Calculated properties

Within PET-MAD-S 1.6 (machine-learned potential), InLiNa2Cl6 (space group R3) is found to have a formation energy per atom of -1.82 eV/atom.

Within rVV10, In2Bi2STe5 (space group R3m) is found to have a formation energy per atom of -0.25 eV/atom.

Within r2SCAN+D3(BJ)-ATM, In2CaS3O (space group Cm) (remark: doubtful: it includes the strain energy of another functional's geometry) is found to have a formation energy per atom of -1.49 eV/atom.

Ta3Sn2SbO12 (space group P1) was studied in MACE-MPA-0 (machine-learned potential), where its formation energy per atom equals -2.41 eV/atom.

Within DFT (LDA), LaYBi2O4Se2 (space group Amm2) (remark: doubtful: it includes the strain energy of another functional's geometry) is found to have a formation energy per atom of -2.24 eV/atom.

Within DFT-HSE06, Al3InN3Sb (space group Pm) (remark: doubtful: it includes the strain energy of another functional's geometry) is found to have a formation energy per atom of -0.52 eV/atom.

Ba2PbF6 (space group Immm) was studied in MS0, where its formation energy per atom equals -3.42 eV/atom.

Within DFT (LDA), GeAs4STe6 (space group P-3m1) is found to have a formation energy per atom of -0.06 eV/atom.

Within r2SCAN-L, WNi2 (space group Immm) is found to have a formation energy per atom of -0.05 eV/atom.

CuAgGe2N2O2 (space group Pm) was studied in DFT-PBEsol, where its formation energy per atom equals -0.53 eV/atom.

Within SOGGA, Mg2Sn3S3Se2 (space group R-3m) is found to have a formation energy per atom of -0.75 eV/atom.

BaNaTeF (space group P4/nmm) was studied in N12, where its formation energy per atom equals -2.17 eV/atom.

InHfSeS (space group R3m) was studied in DFT-r2SCAN, where its formation energy per atom equals -1.18 eV/atom.

VBa3Se5 (space group I4/mcm) was studied in MACE-MPA-0+D3(BJ) (machine-learned potential), where its formation energy per atom equals -1.61 eV/atom.

Within optB88-vdW, Fe2SrC2 (space group I4/mmm) is found to have a formation energy per atom of -0.20 eV/atom.

Within r2SCAN+rVV10, Al2Ni3AgHf2 (space group P-4m2) is found to have a formation energy per atom of -0.46 eV/atom.